- Mg2GaSbN4 in Pmn2_1, no. 31: DFT-r2SCAN elastic stiffness constant C44 75.2 GPa, elastic stiffness constant C55 64.6 GPa, elastic stiffness constant C66 60.8 GPa
- C11H12O5S in P-1: r²SCAN+rVV10 elastic stiffness constant C11 21.0 GPa, elastic stiffness constant C12 10.5 GPa, elastic stiffness constant C13 11.8 GPa, elastic stiffness constant C22 38.5 GPa, elastic stiffness constant C23 12.8 GPa, elastic stiffness constant C33 18.0 GPa
- dhcp samarium in P6_3/mmc, no. 194: DFT-r2SCAN elastic stiffness constant C11 64.7 GPa, elastic stiffness constant C12 26.6 GPa, elastic stiffness constant C13 17.1 GPa, elastic stiffness constant C33 73.3 GPa, elastic stiffness constant C44 18.4 GPa
- Sc2Mn3Si4 in P2_1/c, no. 14: DFT-r2SCAN elastic stiffness constant C44 74.0 GPa, elastic stiffness constant C55 79.0 GPa, elastic stiffness constant C66 111 GPa, elastic stiffness constant C15 -7.6 GPa, elastic stiffness constant C25 -13.6 GPa, elastic stiffness constant C35 3.0 GPa